First-principles data

According to PBEsol ΔSCF on r2SCAN+rVV10 geometries, an F atom (bonded to Si; accepting an H bond from N) of intact adsorbed SiF4 on aminated m-HfO2(001) with 3.8 bridging NH2/nm² and 3.8 bridging OH/nm² (adsorption density 0.95 nm⁻²) (remark: its lab check passed, but had no case like this; the surface is metastable, as it has a lower form) has a core-level F 1s binding energy (from the vacuum level of the adsorbate-free surface, calibrated to one measured line) of 690.78 eV.
According to r2SCAN, hydrogen interstitial at the Te-core 30-degree Shockley partial in CdTe (F-43m) (dislocation with b = 1/6⟨112⟩ and u = ⟨110⟩ on the (111) slip plane, lowest-energy core found, one defect per 18.5 Å of dislocation) has a distance from H to its nearest atom (at the core, charge +1) of 1.67 Å, a Löwdin charge of H (at the core, charge +1) of 0.00 e, a distance of its best site from the core's centre (charge +1) of 1.6 Å and an excess Voronoi volume of its best site in the clean core (charge +1) of -1.8 %.
According to r2SCAN on r2SCAN+rVV10 geometries, an Al atom (bonded to 2 C and Cl, and to O of the surface) of intact adsorbed AlMe2Cl on hydroxyl-free, siloxane-reconstructed α-quartz SiO2(0001) surface (adsorption density 0.70 nm⁻²) has a Bader charge of Al (ground state) of 2.31 e, a Bader charge of Al (with the core hole, counting its charge) of 2.39 e and an adsorbate's gain of Bader electrons with the core hole (which overstates the charge transfer) of 0.11.
At the HSE06 level, a P-on-Ga antisite in GaP (charge +1, spin 1/2, about C3v symmetry, nucleus: Ga with 4 P at 2.36 Å, 5.87 Å from the atom with the most spin, mean of 3 alike) (remark: the isotropic part lacks core polarization) shows an isotropic ⁶⁹Ga hyperfine coupling a of 37.9 MHz and an axial ⁶⁹Ga hyperfine coupling b (A∥ = a + 2b) of 2.03 MHz.